GGA-PBEsol predicts that a single Cu adatom on Ru(0001) with Ge in a quarter of its top layer (remark: the added element's arrangement is assumed) has an adatom–Ru bond length (shortest) at the most stable site of 2.52 Å, a height above the topmost atom of the clean surface at the most stable adsorption site of 1.81 Å, a Bader charge at the most stable site of 0.04 e and an absolute Hirshfeld spin moment of the adatom at its most stable site of 0.00 μ_B.